Calculated properties

Formula & Symmetry & System & Method & Remark & Result \\
\hline
bare monoclinic HfO2(-111) & - & N atom (bonded to 2 C and Ta, and to Hf of the surface; one of 2 alike) of intact adsorbed Ta(NMe2)5, coverage 0.76 per nm² & r²SCAN on r²SCAN+rVV10 geometries & partly dissociated, with a bond stretched by over 18% & Bader atomic charge q(N) in the electronic ground state -1.27 e; Bader charge of N with the core hole (hole charge included) -1.19 e; change in adsorbate Bader electron population from the ground state to the core-hole state (overestimates electron transfer) 0.20; highest minus lowest initial-state N 1s core-level shift (CLS) among like atoms 0.17 eV \\
α-cristobalite SiO$_2$(101) with 4.9 single Si-OH groups per nm² & - & reaction O-Co(C5H5)* + iPrOH → O-Co(OiPr)* + CpH (co-reactant's ligand exchange; following O-H* + CoCp2 → O-Co(C5H5)* + CpH; the grafted Co is bonded to one O and one OH of the surface), surface supercell of 1.63 nm² & r²SCAN+rVV10 & not checked against measurements; the reference surface isn't in its lowest form; the reference surface relaxed to a lower form & ΔE$_{ads}$ before reaction (negative if bound) -1.02 eV \\
β-Si$_3$N$_4$(0001) terminated with 6.0 NH$_2$ and 6.0 NH groups per nm² & - & reaction Ta-N-H* + Si2Cl6 → Ta-N-Si(SiCl3)Cl2* + HCl (next cycle's ligand exchange; following N-H* + TaCl5 → N-TaCl4* + HCl and then N-TaCl4* + NH3 → N-TaCl3(NH2)* + HCl and then N-TaCl3(NH2)* + NH3 → N-TaCl2(NH2)2* + HCl and then N-TaCl2(NH2)2* + NH3 → N-TaCl(NH2)3* + HCl and then N-TaCl(NH2)3* + NH3 → N-Ta(NH2)4* + HCl; the grafted Ta is bonded to one NH of the surface; SiCl3 = trichlorosilyl), simulation cell of area 1.50 nm² & RPBE//r²SCAN+rVV10 & r2SCAN+rVV10 missed its lab check on barriers; a higher saddle may lie on the way & activation energy from the adsorbed state 0.83 eV; E(TS) − E(separated reactants) 0.75 eV \\
bare Ir(111) & - & C atom (in C2H5; bonded to 3 H and C; one of 2 alike) of reacted GaEt3 (split into C2H5Ga (on Ir) and 2 × C2H5 (on Ir)), coverage 0.98 per nm² & RPBE ΔSCF on r²SCAN+rVV10 geometries & its lab check passed, but had no case like this; other products may be lower & C 1s core-level binding energy relative to E$_F$ (calibrated against one experimental peak) 283.73 eV \\
α-alumina & R$\bar{3}$c & C$_\text{O}$, spin magnetic moments of 1 and 0 μB in charge states -1 and -2, respectively, metastable in charge state -1 & r2SCAN & such values missed their lab check & free-to-bound emission linewidth at 0 K (electron capture in charge state -1) 0.75 eV; spectral width of the emission at T = 0 K (h⁺ capture, initial q = -2) 0.73 eV \\
polar o-phase (Pca21) ZrO$_2$ (010) film with 6 layers of metal ions and vacuum on both sides & - & polar axis c, 2×1 cell, bare, doped with 2 N for O and 1 O vacancy per 54 Å² cell, dopants in the middle layers & one-shot HSE06 on r²SCAN+rVV10 orbitals and geometries & not checked against measurements; the k-mesh can miss a band edge & two-surface average ionization energy (IE) 8.52 eV; average electron affinity (EA) of the top and bottom surfaces 3.84 eV; calculated electronic band gap (counting any surface states) 4.67 eV \\